DFT results

At the PBEsol level, intergranular diffusion of F along the Σ5 (001) twist grain boundary of fcc Ir (remark: the same calculation in r2SCAN missed its lab check) shows an energy barrier for migration along [310] of the pair formed by F on an Ir site and an Ir vacancy of 1.77 eV, an energy barrier for migration along [-130] of the pair formed by F on an Ir site and an Ir vacancy of 1.78 eV, a barrier to interstitial diffusion of F along [310] of 1.43 eV and a barrier to interstitial diffusion of F along [-130] of 1.74 eV.